Calculated properties

orthorhombic SrEr2S4 (space group Pnma, No. 62); HSE06; elastic modulus E at the HSE06 level 91 GPa; shear elastic modulus 35.7 GPa; K_HSE06 66 GPa; polycrystalline Poisson's ratio 0.270
trigonal RbTmW2O8 (space group P-3m1, No. 164); HSE06; elastic modulus E at the HSE06 level 39 GPa; G_HSE06 16 GPa; bulk modulus of elasticity 24.1 GPa
cubic Cd6MnO8 (space group Fm-3m, No. 225); HSE06; elastic modulus E at the HSE06 level 136 GPa; shear elastic modulus 50.8 GPa; bulk modulus of elasticity 138 GPa; lowest shear modulus over all planes and directions 47.7 GPa; Pugh's ratio B/G 2.72
trigonal K2BaMnV2O8 (space group P-3m1, No. 164); HSE06; elastic modulus E at the HSE06 level 90 GPa; shear elastic modulus 35 GPa; bulk modulus of elasticity 70 GPa; lowest shear modulus over all planes and directions 28.9 GPa